Simulation summary

- Co (P6₃/mmc), cleavage through a sheet of Se on Co sites in the (0001) plane, Se coverage 4.78 atoms nm⁻² or 1 per 4 primitive 1×1 cells, no net cell charge, cleavage through a 1.98 Å interlayer gap: PBEsol largest site magnetic moment with the two halves pulled rigidly apart by 0.25 Å 1.67 μ_B, largest site magnetic moment with the two halves pulled rigidly apart by 0.45 Å 1.70 μ_B, largest site magnetic moment with the two halves pulled rigidly apart by 0.51 Å 1.71 μ_B, largest site magnetic moment with the two halves pulled rigidly apart by 0.65 Å 1.72 μ_B, largest site magnetic moment with the two halves pulled rigidly apart by 0.9 Å 1.74 μ_B, largest site magnetic moment with the two halves pulled rigidly apart by 1.4 Å 1.76 μ_B